Calculated properties

r²SCAN with HSE06 band edges gives Zn vacancy in BaLa2ZnS5 [I4/mcm] (in the growth that favours it most) a formation energy with the Fermi level at midgap of 0.56 eV.
r²SCAN with HSE06 band edges predicts that an Al_Mg center in BiMg2O2(PO4) [Pnma, no. 62] (site 4c at 0.4 0.25 0.19, in the growth that favours it most) (remark: further charges may be stable) has a formation energy with the Fermi level at midgap of 0.66 eV.
r²SCAN+rVV10 with HSE06 band edges gives a Va_Te center in NaPrTe2 [Fd-3m, no. 227] (in the growth that favours it most) (remark: further charges may be stable) a formation energy with the Fermi level at midgap of 0.65 eV.
r²SCAN+rVV10 with HSE06 band edges gives a Br_Se center in δ-gallium(II) selenide [P63mc, no. 186] (site 2a at 0 0 0.36, in the growth that favours it most) a formation energy with the Fermi level at midgap of 1.07 eV.
r²SCAN with HSE06 band edges gives Sb on Sn's site in KSnPS4 [P21/c] (in the growth that favours it most) a formation energy with the Fermi level at midgap of 0.52 eV.
r²SCAN with HSE06 band edges predicts that a N_O center in silver ditungstate (Ag2W2O7) [P-1, no. 2] (site 2i at 0.11 0.14 1.0, in equilibrium with the phases into which the crystal would decompose) has a formation energy with the Fermi level at midgap of 4.23 eV.
r²SCAN with HSE06 band edges gives a Ba_K center in KNaNdTaO5 [P4/nmm, no. 129] (in the growth that favours it most) (remark: further charges may be stable) a formation energy with the Fermi level at midgap of -0.82 eV.
r²SCAN with HSE06 band edges gives a C_Sb center in Ca3SbBO3 [P63/mmc, no. 194] (in the growth that favours it most) a formation energy with the Fermi level at midgap of 4.94 eV.
r²SCAN with HSE06 band edges gives Cl on O's site in epsilon-Bi2O3 [Pccn] (site 8e at 0.13 0.06 0.83, in the growth that favours it most) a formation energy with the Fermi level at midgap of 1.25 eV.
r²SCAN with HSE06 band edges gives a Li_i center in α-silicon nitride (in the growth that favours it most) (remark: further charges may be stable) a formation energy with the Fermi level at midgap of 0.72 eV.
r²SCAN with HSE06 band edges predicts that a Va_Cu center in copper selenophosphate (Cu3PSe4) [I-42m, no. 121] (site 2a at 0 0 0, in the growth that favours it most) has a formation energy with the Fermi level at midgap of -0.26 eV.
r²SCAN+rVV10 with HSE06 band edges gives vanadium substituting for Sn in MgHgSn2P4 [I-4, no. 82] (site 2d at 0 0.5 0.75, in the growth that favours it most) a formation energy with the Fermi level at midgap of 1.78 eV.
r²SCAN+rVV10 with HSE06 band edges predicts that a S_i center in WMoS4 [P-3m1, no. 164] (in the growth that favours it most) (remark: further charges may be stable) has a formation energy with the Fermi level at midgap of 2.65 eV.
r²SCAN with HSE06 band edges predicts that a Th_i center in thorium nitride fluoride (ThNF) [R-3m, no. 166] (in the growth that favours it most) (remark: further charges may be stable) has a formation energy with the Fermi level at midgap of 4.92 eV.
r²SCAN+rVV10 with HSE06 band edges gives Se on I's site in TmOI [P4/nmm] (in the growth that favours it most) a formation energy with the Fermi level at midgap of 0.76 eV.
r²SCAN with HSE06 band edges gives a Li_i center in strontianite (strontium carbonate) (in the growth that favours it most) (remark: further charges may be stable) a formation energy with the Fermi level at midgap of 0.41 eV.
r²SCAN+rVV10 with HSE06 band edges predicts that Nb on Th's site in Rb2SrThS4 [P2/m] (in the growth that favours it most) (remark: further charges may be stable) has a formation energy with the Fermi level at midgap of 1.54 eV.
r²SCAN with HSE06 band edges predicts that a N_O center in CdGaON [Pca21, no. 29] (in equilibrium with the phases into which the crystal would decompose) has a formation energy with the Fermi level at midgap of 1.91 eV.
r²SCAN with HSE06 band edges predicts that an Al_Mg center in Cu2MgSiSe2S2 [Fmm2, no. 42] (in the growth that favours it most) (remark: further charges may be stable) has a formation energy with the Fermi level at midgap of 1.05 eV.
r²SCAN with HSE06 band edges gives a Ga_P center in wurtzite gallium(III) phosphide [P63mc, no. 186] (in the growth that favours it most) a formation energy with the Fermi level at midgap of 1.54 eV.
r²SCAN+rVV10 with HSE06 band edges predicts that a H_i center in CaAcAgTe3 [P21/m, no. 11] (in the growth that favours it most) (remark: further charges may be stable) has a formation energy with the Fermi level at midgap of 1.81 eV.
r²SCAN with HSE06 band edges predicts that a H_i center in CdGa4P4S [R3m, no. 160] (in the growth that favours it most) has a formation energy with the Fermi level at midgap of 1.99 eV.
r²SCAN with HSE06 band edges gives an O_Bi center in half-Heusler ScNiBi [F-43m, no. 216] (in the growth that favours it most) (remark: further charges may be stable) a formation energy with the Fermi level at midgap of 4.66 eV.
r²SCAN with HSE06 band edges predicts that a Zn_Ga center in quartz-type gallium orthophosphate (in the growth that favours it most) (remark: further charges may be stable) has a formation energy with the Fermi level at midgap of 0.47 eV.